r²SCAN+rVV10 on rev-vdW-DF2 geometries predicts that an ordered monolayer of the thiol C12H10S (R-SH → RS* + ½ H2, R = biphenyl-4-yl) on bare TiN(100) (3.2 molecules per nm², 2 per cell) (remark: this kind of calculation missed its lab check; such changes were mostly too negative) has a work function change upon coating of 1.04 eV.